According to RPBE on rescaled r2SCAN geometries, a free-standing 0.86 nm diameter [110] nanowire of Al3Ti (space group I4/mmm) (D022 structure, 20 atoms per repeat, as Al15Ti5) (remark: not checked against measurements) has an energy per atom relative to the bulk crystal at 0 K of 0.736 eV/atom and an excess energy normalized by the nominal surface area at 0 K of 1.58 J m-2. According to RPBE on rescaled r2SCAN geometries, a free-standing 1.54 nm diameter [001] nanowire of HfSi2 (space group Cmcm) (42 atoms per repeat, as Hf14Si28) (remark: not checked against measurements; partly reconstructed from the ideal cut) has an energy per atom relative to the bulk crystal at 0 K of 0.430 eV/atom and an excess energy normalized by the nominal surface area at 0 K of 1.61 J m-2. At the r2SCAN meta-GGA level, a free-standing 0.95 nm diameter [110] nanowire of cubic Al2Sc (space group Fd-3m, No. 227) (21 atoms per repeat, as Al14Sc7) (remark: not checked against measurements; magnetic here, unlike the bulk, perhaps spuriously) shows an energy per atom relative to the bulk crystal at 0 K of 0.720 eV/atom and an excess energy normalized by the nominal surface area at 0 K of 1.52 J m-2. According to PBEsol on rescaled r2SCAN geometries, a free-standing 0.66 nm thick (101) film of tetragonal Pt2Si (space group I4/mmm, No. 139) (6 atomic layers, both faces Pt-terminated and cut 0.82 Å above the next Si layer) (remark: not checked against measurements) has an energy per atom relative to the bulk crystal at 0 K of 0.436 eV/atom and an excess energy normalized by the nominal surface area at 0 K of 1.50 J m-2. According to r2SCAN meta-GGA, a free-standing 0.21 nm thick (110) film of cubic PtAl2 (space group Fm-3m, No. 225) (1 atomic layer) (remark: not checked against measurements) has an energy per atom relative to the bulk crystal at 0 K of 1.556 eV/atom and an excess energy normalized by the nominal surface area at 0 K of 1.52 J m-2. At the PBEsol on rescaled r2SCAN geometries level, a free-standing 0.84 nm diameter [110] nanowire of Ta2Si (space group I4/mcm) (30 atoms per repeat, as Ta20Si10) (remark: not checked against measurements; partly reconstructed from the ideal cut) shows an energy per atom relative to the bulk crystal at 0 K of 1.417 eV/atom and an excess energy normalized by the nominal surface area at 0 K of 2.99 J m-2. According to PBEsol on rescaled r2SCAN geometries, a free-standing 1.17 nm thick (111) film of cubic HfN (space group Fm-3m, No. 225) (9 atomic layers, both faces Hf-terminated) (remark: not checked against measurements) has an excess energy with respect to bulk at 0 K with metallic hafnium as the reference for surplus atoms of 0.263 eV/atom and an excess energy per unit nominal surface area at 0 K with metallic hafnium as the reference for surplus atoms of 2.18 J m-2. According to RPBE on rescaled r2SCAN geometries, a free-standing 3.08 nm thick (100) film of TaN (space group Fm-3m) (14 atomic layers) (remark: not checked against measurements; partly reconstructed from the ideal cut) has an energy per atom relative to the bulk crystal at 0 K of -0.015 eV/atom and an excess energy normalized by the nominal surface area at 0 K of -0.33 J m-2. According to PBEsol on rescaled r2SCAN geometries, a free-standing 0.75 nm diameter [10-10] nanowire of trigonal Pt2Al3 (space group P-3m1, No. 164) (20 atoms per repeat, as Al12Pt8) (remark: not checked against measurements; partly reconstructed from the ideal cut; a lower structure may have been missed) has an energy per atom relative to the bulk crystal at 0 K of 1.028 eV/atom and an excess energy normalized by the nominal surface area at 0 K of 1.93 J m-2. According to PBEsol on rescaled r2SCAN geometries, a free-standing 1.16 nm thick (111) film of TiAl (space group P4/mmm) (indices of the four-atom cell, 5 atomic layers) (remark: not checked against measurements) has an energy per atom relative to the bulk crystal at 0 K of 0.325 eV/atom and an excess energy normalized by the nominal surface area at 0 K of 1.90 J m-2. According to RPBE on rescaled r2SCAN geometries, a free-standing 3.94 nm thick (0001) film of hexagonal Ti (space group P63/mmc, No. 194) (17 atomic layers) (remark: not checked against measurements) has an energy per atom relative to the bulk crystal at 0 K of 0.100 eV/atom and an excess energy normalized by the nominal surface area at 0 K of 1.79 J m-2.